According to r2SCAN meta-GGA, AgLuSi (P6̄2m) has a Si 3p orbital occupancy per atom of 3.3 and an occupied Si 3p band center relative to the Fermi level of -2.90 eV.